Task: estimate the r²SCAN result for orthorhombic LaPd [Cmcm].
Answer: single-crystal elastic constant C11 93.9 GPa, single-crystal elastic constant C12 55.8 GPa, single-crystal elastic constant C13 57.2 GPa, single-crystal elastic constant C22 86.3 GPa, single-crystal elastic constant C23 68.8 GPa and single-crystal elastic constant C33 90.8 GPa

Task: estimate the r²SCAN+rVV10 result for CsNaNpCl6 [P-31c].
Answer: calculated E$_{gap}$ 1.90 eV